MgLaAu2Zn2 [P-3m1] by PBEsol => ρ0λ within the basal plane 11.96 10⁻¹⁶ Ω m², ρλ product along [001] 16.52 10⁻¹⁶ Ω m², Voigt-Reuss-Hill Poisson ratio ν_VRH 0.404
HgCdTe2 [Cm, #8] by r2SCAN0 => calculated direct band gap 1.529 eV
Al3BP4 [R3m, #160] by HSE06 => calculated direct band gap 1.946 eV
Al3P2As [Pmn2_1, #31] by LDA => lowest Γ-point phonon frequency excluding acoustic modes (imaginary reported as negative) 78.70 cm⁻¹